DFT results

We ran r2SCAN+U on Fe<sub>4</sub>NiMgO<sub>8</sub> (R3m) and found that its effective density of states for holes at T = 300 K is 1.2e+20 cm^-3, its spacing between the uppermost valence band and the next one of like spin is 0.00 eV and its absolute VBM↑–VBM↓ separation is 0.77 eV.
When RuLiF<sub>4</sub> (P2<sub>1</sub>/c) is calculated with r²SCAN, the effective density of states for holes at T = 300 K is 2.3e+21 cm^-3, the spacing between the uppermost valence band and the next one of like spin is 0.00 eV and the absolute VBM↑–VBM↓ separation is 0.26 eV.
When AcNbVO6 (C2) is calculated with r2SCAN+U, the effective density of states for holes at T = 300 K is 1.1e+21 cm^-3, the spacing between the uppermost valence band and the next one of like spin is 1.46 eV and the absolute VBM↑–VBM↓ separation is 1.43 eV.
We ran r2SCAN+U on Cr<sub>2</sub>Y<sub>2</sub>O<sub>7</sub> (I4<sub>1</sub>/a) and found that its effective density of states for holes at T = 300 K is 4.1e+20 cm^-3, its spacing between the uppermost valence band and the next one of like spin is 0.00 eV and its absolute VBM↑–VBM↓ separation is 0.79 eV.
When CrBaCsO<sub>4</sub> (P2<sub>1</sub>/m) is calculated with r2SCAN+U, the effective density of states for holes at T = 300 K is 3.7e+20 cm^-3, the spacing between the uppermost valence band and the next one of like spin is 0.00 eV and the absolute VBM↑–VBM↓ separation is 2.46 eV.
When NpNaKCl<sub>6</sub> (P-31c) is calculated with r2SCAN+rVV10, the effective density of states for holes at T = 300 K is 1.8e+21 cm^-3, the spacing between the uppermost valence band and the next one of like spin is 0.00 eV and the absolute VBM↑–VBM↓ separation is 1.18 eV.
When CoTi2O2(PO4)2 (P21/c) is calculated with r2SCAN+U, the effective density of states for holes at T = 300 K is 5.7e+20 cm^-3, the spacing between the uppermost valence band and the next one of like spin is 0.00 eV and the absolute VBM↑–VBM↓ separation is 0.18 eV.
We ran r2SCAN+U on PtMnSbO<sub>6</sub> (Pc) and found that its effective density of states for holes at T = 300 K is 4.4e+20 cm^-3, its spacing between the uppermost valence band and the next one of like spin is 0.24 eV and its absolute VBM↑–VBM↓ separation is 0.47 eV.
We ran r2SCAN+U on V<sub>5</sub>La<sub>4</sub>Si<sub>4</sub>O<sub>22</sub> (P-1) and found that its effective density of states for holes at T = 300 K is 2e+20 cm^-3, its spacing between the uppermost valence band and the next one of like spin is 0.01 eV and its absolute VBM↑–VBM↓ separation is 2.31 eV.
We ran r2SCAN+U+rVV10 on Cr(NH<sub>3</sub>)<sub>4</sub>(OH)Cl<sub>2</sub>·2H<sub>2</sub>O (P-1) and found that its effective density of states for holes at T = 300 K is 9e+20 cm^-3, its spacing between the uppermost valence band and the next one of like spin is 0.00 eV and its absolute VBM↑–VBM↓ separation is 0.72 eV.
We ran r2SCAN+U on VLiCs<sub>2</sub>F<sub>6</sub> (C2/m) and found that its effective density of states for holes at T = 300 K is 1.2e+21 cm^-3 and its spacing between the uppermost valence band and the next one of like spin is 0.00 eV.
We ran r2SCAN+rVV10 on Cl3FU (C2/m, No. 12) and found that its effective density of states for holes at T = 300 K is 6.6e+20 cm^-3, its spacing between the uppermost valence band and the next one of like spin is 0.01 eV and its absolute VBM↑–VBM↓ separation is 1.58 eV.
When VSnLi<sub>4</sub>O<sub>6</sub> (C2) is calculated with r2SCAN+U, the effective density of states for holes at T = 300 K is 5.4e+20 cm^-3, the spacing between the uppermost valence band and the next one of like spin is 1.51 eV and the absolute VBM↑–VBM↓ separation is 1.41 eV.
When BaM (P6<sub>3</sub>/mmc) is calculated with r2SCAN+U, the effective density of states for holes at T = 300 K is 1.9e+20 cm^-3, the spacing between the uppermost valence band and the next one of like spin is 0.00 eV and the absolute VBM↑–VBM↓ separation is 0.36 eV.
When O8P2Rb2U (P-3, No. 147) is calculated with r2SCAN+U, the effective density of states for holes at T = 300 K is 1.2e+21 cm^-3, the spacing between the uppermost valence band and the next one of like spin is 0.18 eV and the absolute VBM↑–VBM↓ separation is 1.99 eV.
We ran r2SCAN+U on V<sub>2</sub>NaO<sub>4</sub> (Pmmn) and found that its effective density of states for holes at T = 300 K is 4e+19 cm^-3, its spacing between the uppermost valence band and the next one of like spin is 0.00 eV and its absolute VBM↑–VBM↓ separation is 2.52 eV.
When CaCdUF8 (I-4m2) is calculated with r2SCAN+U, the effective density of states for holes at T = 300 K is 2.4e+21 cm^-3 and the spacing between the uppermost valence band and the next one of like spin is 0.00 eV.
We ran r²SCAN on K<sub>2</sub>Cu<sub>2</sub>S<sub>3</sub>O<sub>12</sub> (P2<sub>1</sub>2<sub>1</sub>2<sub>1</sub>) and found that its effective density of states for holes at T = 300 K is 4.3e+20 cm^-3, its spacing between the uppermost valence band and the next one of like spin is 0.00 eV and its absolute VBM↑–VBM↓ separation is 0.48 eV.
When Fe<sub>2</sub>TlBr<sub>6</sub>Cl<sub>2</sub> (P-3) is calculated with r2SCAN+U+rVV10, the effective density of states for holes at T = 300 K is 8.6e+20 cm^-3, the spacing between the uppermost valence band and the next one of like spin is 0.93 eV and the absolute VBM↑–VBM↓ separation is 0.70 eV.
We ran r²SCAN on AmFr<sub>3</sub>F<sub>8</sub> (I4/mmm) and found that its effective density of states for holes at T = 300 K is 6e+20 cm^-3, its spacing between the uppermost valence band and the next one of like spin is 0.49 eV and its absolute VBM↑–VBM↓ separation is 0.72 eV.
We ran r2SCAN+U on TaCrAlO<sub>6</sub> (P4<sub>2</sub>nm) and found that its effective density of states for holes at T = 300 K is 5.7e+19 cm^-3, its spacing between the uppermost valence band and the next one of like spin is 0.00 eV and its absolute VBM↑–VBM↓ separation is 0.19 eV.
When C<sub>18</sub>H<sub>20</sub>MnN<sub>4</sub>O<sub>6</sub>S<sub>2</sub> (P-1) is calculated with r2SCAN+rVV10, the effective density of states for holes at T = 300 K is 5.1e+20 cm^-3, the spacing between the uppermost valence band and the next one of like spin is 0.25 eV and the absolute VBM↑–VBM↓ separation is 1.55 eV.
We ran r2SCAN+U on MnZnO<sub>3</sub> (Pnma) and found that its effective density of states for holes at T = 300 K is 1.6e+20 cm^-3, its spacing between the uppermost valence band and the next one of like spin is 0.00 eV and its absolute VBM↑–VBM↓ separation is 0.31 eV.
When Cs2PuCl4F2 (C2/m) is calculated with r2SCAN+rVV10, the effective density of states for holes at T = 300 K is 1.2e+21 cm^-3, the spacing between the uppermost valence band and the next one of like spin is 0.00 eV and the absolute VBM↑–VBM↓ separation is 0.91 eV.
We ran r2SCAN+U on FeNd3O6 (Cmc2_1, No. 36) and found that its effective density of states for holes at T = 300 K is 4.8e+20 cm^-3, its spacing between the uppermost valence band and the next one of like spin is 0.01 eV and its absolute VBM↑–VBM↓ separation is 0.25 eV.
When Pu<sub>2</sub>CaK<sub>3</sub>O<sub>9</sub> (P-3m1) is calculated with r²SCAN, the effective density of states for holes at T = 300 K is 1.9e+20 cm^-3, the spacing between the uppermost valence band and the next one of like spin is 0.88 eV and the absolute VBM↑–VBM↓ separation is 1.14 eV.
When CrTiVO6 (P42nm) is calculated with r2SCAN+U, the effective density of states for holes at T = 300 K is 1.2e+20 cm^-3, the spacing between the uppermost valence band and the next one of like spin is 0.00 eV and the absolute VBM↑–VBM↓ separation is 0.63 eV.
We ran r²SCAN on FrAm(SO4)2 (P-1) and found that its effective density of states for holes at T = 300 K is 3.4e+20 cm^-3, its spacing between the uppermost valence band and the next one of like spin is 0.03 eV and its absolute VBM↑–VBM↓ separation is 1.79 eV.
We ran r2SCAN+U+rVV10 on FrMoCl6 (C2/c) and found that its effective density of states for holes at T = 300 K is 6.4e+19 cm^-3, its spacing between the uppermost valence band and the next one of like spin is 0.16 eV and its absolute VBM↑–VBM↓ separation is 0.67 eV.
We ran r2SCAN+rVV10 on Al2AmCl8 (P2/c) and found that its effective density of states for holes at T = 300 K is 2.5e+21 cm^-3 and its spacing between the uppermost valence band and the next one of like spin is 0.00 eV.
We ran r2SCAN+rVV10 on PuNaCsCl<sub>6</sub> (P-31c) and found that its effective density of states for holes at T = 300 K is 3.9e+20 cm^-3, its spacing between the uppermost valence band and the next one of like spin is 0.00 eV and its absolute VBM↑–VBM↓ separation is 0.80 eV.
We ran r2SCAN+U on orthorhombic trinickel bis(arsenate) and found that its effective density of states for holes at T = 300 K is 5.6e+19 cm^-3, its spacing between the uppermost valence band and the next one of like spin is 0.01 eV and its absolute VBM↑–VBM↓ separation is 0.14 eV.